Task: estimate the SCAN result for tin incorporated on the aluminum sublattice (site 1 of 7) in Al₇P₂As₅ (R3m, rhombohedral) (1/21 substitution) (remark: doubtful: it includes the strain energy of another functional's geometry).
Answer: substitution energy E_sub 2.3 eV

Q: What does r2SCAN meta-GGA give for Cl substituting for Se (next to 3 Cd and 1 Mn) in CdMnSe2 (Cm) (1 in 16)?
A: The substitution energy E_sub is 0.8 eV.

Q: What does DFT-LDA give for oxygen incorporated on the nitrogen sublattice (site 1 of 6) in In₂Al₃YN₆ (P3m1, trigonal) (1/24 substitution) (remark: doubtful: it includes the strain energy of another functional's geometry)?
A: The substitution energy E_sub is -2.8 eV.

Q: What does PET-OMat-S (machine-learned potential) give for carbon incorporated on the nitrogen sublattice in Sc₃NTe₃ (P6̄2m, hexagonal) (1/4 substitution)?
A: The substitution energy E_sub is 3.7 eV.

Task: estimate the PET-OMat-S (machine-learned potential) result for nickel incorporated on the molybdenum sublattice in C15 Mo₂Zr (Fd3̄m, cubic) (1/16 substitution).
Answer: substitution energy E_sub -0.1 eV

Q: What does r2SCAN meta-GGA give for Zn substituting for Al in GaAlB4N6 (Cm) (1 in 6)?
A: The substitution energy E_sub is 4.4 eV.

Task: estimate the DFT-LDA result for Ga substituting for Si in GeSi2O6 (C2) (1 in 8) (remark: doubtful: it includes the strain energy of another functional's geometry).
Answer: substitution energy E_sub 5.9 eV

Q: What does GGA-PBE give for arsenic incorporated on the sulfur sublattice in molybdenite (MoS₂) (P6₃/mmc, hexagonal) (1-in-16 doping, with +3.6% equibiaxial strain parallel to (0001)) (remark: doubtful: it includes the strain energy of another functional's geometry)?
A: The substitution energy E_sub is 1.7 eV.

Q: What does BLYP give for antimony incorporated on the silicon sublattice in sinoite (Si₂N₂O) (1/12 substitution) (remark: doubtful: it includes the strain energy of another functional's geometry)?
A: The substitution energy E_sub is 6.8 eV.

Q: What does MACE-MPA-0 (machine-learned potential) give for bromine incorporated on the selenium sublattice (site 1 of 2) in Mo₂SSe₂Te (P3m1, trigonal) (1/8 substitution) (remark: doubtful: it includes the strain energy of another functional's geometry)?
A: The substitution energy E_sub is 0.7 eV.

Q: What does GGA-PBEsol give for indium incorporated on the tin sublattice (site 1 of 2) in SnK₂GeSb₂ (P3m1, trigonal) (1/8 substitution)?
A: The substitution energy E_sub is 0.6 eV.

Q: What does PBEsol+D3(BJ) give for iodine incorporated on the selenium sublattice (site 3 of 3) in Sn₄S₅Se₃ (Pm, monoclinic) (1/6 substitution) (remark: doubtful: it includes the strain energy of another functional's geometry)?
A: The substitution energy E_sub is -0.3 eV.

Task: estimate the r2SCAN meta-GGA result for silver incorporated on the magnesium sublattice in In₂MgS₄ (I4₁/amd, tetragonal) (1/4 substitution).
Answer: substitution energy E_sub 3.7 eV

Task: estimate the r2SCAN meta-GGA result for indium incorporated on the silicon sublattice (site 2 of 4) in GeSi₂C₂Sn (P3m1, trigonal) (1/12 substitution).
Answer: substitution energy E_sub 1.6 eV

Task: estimate the SevenNet-0+D3(BJ) (machine-learned potential) result for S substituting for N (site 1 of 2) in beta-Si3N4 (P63/m) (1 in 16).
Answer: substitution energy E_sub 3.3 eV

Task: estimate the GGA-PBE result for phosphorus incorporated on the selenium sublattice (next to 2 Cd and 2 Hg) in HgCd₃S₂Se₂ (Pmm2, orthorhombic) (1/8 substitution) (remark: doubtful).
Answer: substitution energy E_sub 1.6 eV